Computed values

MgV(CO₃)₂ [R3̄, no. 148] / r2SCAN+U / volume 10 Å³ per atom